First-principles data

| compound | symmetry | functional | result |
|---|---|---|---|
| AuGe | P63/mmc | r²SCAN | nearest neighbours (Au–Ge) 2.71 Å |
| BiNiRhO6 | P42nm | HSE | calculated least direct gap 1.18 eV |
| Sr3Th3NpN8 | R-3m | r²SCAN shifted to the HSE06 gap | refractive index at long wavelengths 2.47; electronic permittivity 6.11; refractive index at 589 nm 2.66; birefringence at long wavelengths 0.248; birefringence at 589 nm 0.322; onset of direct absorption at 1 per μm 2.71 eV |
| TiPd2Zn2In | P-3m1 | r²SCAN | quadrupole coupling size (Pd) 77.2 MHz; highest NQR line (Pd) 23.2 MHz; field gradient Vzz (Zn) 3.92 ×10²¹ V/m²; field gradient's asymmetry (Zn) 0.01; quadrupole coupling size (Zn) 11.6 MHz; highest NQR line (Zn) 3.47 MHz |
| Rh5Ir | P4/mmm | r²SCAN | mean Bader charge (Rh) 0.02 e; mean Bader charge (Ir) -0.09 e |
| Rh3InGa2 | P4/mmm | r²SCAN | mean Bader basin volume (Rh) 16.8 Å³; mean Bader basin volume (In) 15.2 Å³; mean Bader basin volume (Ga) 10.8 Å³ |
| Mn5Ge2 | Ibam | r²SCAN | electrons per atom (filled shells, Mn 3d) 5.7; band centre from the Fermi level (filled shells, Mn 3d) -3.02 eV; electrons per atom (filled shells, Ge 4s) 1.5; band centre from the Fermi level (filled shells, Ge 4s) -9.57 eV; electrons per atom (filled shells, Ge 4p) 3.6; band centre from the Fermi level (filled shells, Ge 4p) -3.67 eV |
| LiPbYCl6 | P-31c | r²SCAN+rVV10 | electron density of states mass 2.3 m_e; effective density of conduction states at 300 K 9e+19 per cm³; distance to the next conduction band 0.10 eV; hole mass 0.90 m_e; hole density of states mass 0.84 m_e; effective density of valence states at 300 K 1.9e+19 per cm³ |
| Al2AmSe4 | Cccm | r²SCAN+rVV10 | volume 25.6 Å³ per atom |
| Y2PdTe | R-3m | r²SCAN+rVV10 | colour CIELAB (L*) 58; colour CIELAB (a*) 3; colour CIELAB (b*) -12; colour CIELAB (C*) 12 |
| NaLi2CeI6 | R3 | r²SCAN+U | distance to the next valence band of its spin 0.46 eV; distance to the valence top of the other spin 0.44 eV |
| HfTiPd2Sn2 | Pm | r²SCAN | calculated least direct gap with spin-orbit coupling 0.52 eV |
| K2LiTa6O12(PO4)3 | P1 | r²SCAN | volume 14.7 Å³ per atom |
| AgBiGe2O6 | C2/c | r²SCAN | field gradient Vzz (Ge) -7.07 ×10²¹ V/m²; field gradient's asymmetry (Ge) 0.09; quadrupole coupling size (Ge) 33.5 MHz; highest NQR line (Ge) 5.58 MHz |
| HfRu3C | Pm-3m | r²SCAN | nearest neighbours (Ru–C) 2.03 Å; nearest neighbours (Hf–Ru) 2.87 Å |
| RbCoZrS3 | P21/m | r²SCAN | electrons per atom (filled shells, Rb 4p) 6.0; band centre from the valence band top (filled shells, Rb 4p) -11.67 eV; electrons per atom (filled shells, Co 3d) 7.7; band centre from the valence band top (filled shells, Co 3d) -2.27 eV; electrons per atom (filled shells, Zr 4d) 2.7; electrons per atom (filled shells, S 3p) 4.8 |